- alpha-gallium nitride, point defect Re_Ga, charge +2, spin 1, about C3v symmetry, nucleus: Ga with 4 N at 1.92 to 2.04 Å, 3.21 Å from the atom with the most spin, mean of 3 alike: DD-PBE0 on HSE06 geometries ⁶⁹Ga quadrupolar coupling constant CQ 31.3 MHz, spin-up minus spin-down electron count in the atom's Voronoi cell 0.014 electrons
- beta-gallium oxide, V_Ga–Hf_Ga complex, charge 0, spin 1, on the Ga site with 4 O at a mean 1.84 Å and the Ga site with 4 O at a mean 1.84 Å, about C2h symmetry, nucleus: Ga with 4 O at 1.83 to 1.88 Å, 3.28 Å from the atom with the most spin, mean of 4 alike: PBEsol on HSE06 geometries ⁶⁹Ga quadrupolar coupling constant CQ 15.0 MHz, spin-up minus spin-down electron count in the atom's Voronoi cell -0.001 electrons